Simulation summary

BiAu2Pb6Ag6Sb (space group Amm2); DFT (r2SCAN) (remark: doubtful: the cell and its end members may not have kept one structure); E_mix (ref. Ag3Pb3AuSb and Ag3Pb3AuBi, both Pmm2): 0.259 meV atom⁻¹